Computed values

threefold-coordinated Si atom bonded to two N and one O, close to the Si4O5N2/Si(001) interface, 1.9 Å into the amorphous Si4O5N2 from interface 1, total charge 0, reaction: Si-H + H′2 → Si-H′ + HH′
functional: r2SCAN meta-GGA
remark: one path at one site in one model; not checked against measurements
energy of the initial state with respect to a lone neutral passivated site and a free H2 molecule: -0.03 eV
energy of the activated complex (ref. charge-neutral passivated site alone and free H2): 2.71 eV
energy of the reaction end point, taking the isolated charge-neutral passivated site plus H2(g) as zero: -0.03 eV

dangling bond of N3≡Ga• type near the Al0.25Ga0.75N(0001)/Al2O3 interface, 0.9 Å into the Al0.25Ga0.75N from interface 1, the Ga face, (0001), of Al0.25Ga0.75N against Al2O3, total charge 0, reaction: Ga-H + H′2 → Ga-H′ + HH′
functional: HSE06 hybrid DFT
remark: one path at one site in one model; not checked against measurements
energy of the initial state with respect to a lone neutral passivated site and a free H2 molecule: 0.94 eV
energy of the activated complex (ref. charge-neutral passivated site alone and free H2): 2.06 eV
energy of the reaction end point, taking the isolated charge-neutral passivated site plus H2(g) as zero: 0.59 eV

dangling bond on an O atom bonded to one Si, near the interface between SiO2 and Si(001), model 2, 3.4 Å into the amorphous SiO2 from interface 2, total charge 0, reaction: O-H + H′2 → O-H′ + HH′
functional: r2SCAN meta-GGA
remark: one path at one site in one model; the same calculation in HSE06 missed its lab check
energy of the initial state with respect to a lone neutral passivated site and a free H2 molecule: 0.34 eV
energy of the activated complex (ref. charge-neutral passivated site alone and free H2): 2.89 eV
energy of the reaction end point, taking the isolated charge-neutral passivated site plus H2(g) as zero: 0.31 eV

an N dangling bond (backed by two Si) near the interface of Si3N4 on the polar faces of GaN, 2.4 Å into the amorphous Si3N4 from interface 2, the N face, (000-1), of GaN against Si3N4, total charge 0, reaction: N-H + H′2 → N-H′ + HH′
functional: r2SCAN+rVV10
remark: one path at one site in one model; an end point may not be fully relaxed; the path dips below its start; not checked against measurements
energy of the initial state with respect to a lone neutral passivated site and a free H2 molecule: 0.26 eV

an O dangling bond (backed by one Si) near the interface of SiO2 on Si0.75Ge0.25(001) strained to Si, 5.3 Å into the amorphous SiO2 from interface 1, total charge 0, reaction: O-H + H′2 → O-H′ + HH′
functional: HISS
remark: one path at one site in one model; the reactants have a lower arrangement; the same calculation in HSE06 missed its lab check
energy of the initial state with respect to a lone neutral passivated site and a free H2 molecule: 0.13 eV